Computed values

With r2SCAN+rVV10, we obtain for Re (0001) on RbHoSe2 (0001) (remark: this method failed a lab check: work of separation) a work of separation of 0.439 J/m².

Calculations on BaMg2As2 (10-11) on CuInSe2 (101) with r2SCAN+rVV10 yield a work of separation of 0.614 J/m², a shortest distance across of 2.34 Å and an interface dipole of -1.03 eV.

Calculations on R-3m Ba3V2O8(0001) on P63/mmc InGaO3(0001) with r2SCAN+rVV10 yield a work of separation of 0.246 J/m², a shortest distance across of 2.97 Å and an interface dipole of 0.408 eV.

With r2SCAN+rVV10, we obtain for AlP (110) on Sr3Sn2O7 (100) a work of separation of 0.832 J/m², a shortest distance across of 1.83 Å and an interface dipole of 3.38 eV.